DFT results

Task: estimate the PET-MAD-S 1.6+D3(BJ) (machine-learned potential) result for wurtzite aluminium nitride (+0.8% biaxial strain parallel to (10-10)).
Answer: energy relative to the unstrained cell 1.689 meV/atom and mean in-plane stress, positive in tension 3.230 GPa

Task: estimate the PET-OMat-S (machine-learned potential) result for Al2In5N7 in C2, no. 5 (biaxially strained by +1.6% in the (001) plane, cell otherwise fixed).
Answer: energy relative to the unstrained cell 7.154 meV/atom and mean in-plane stress, positive in tension 4.791 GPa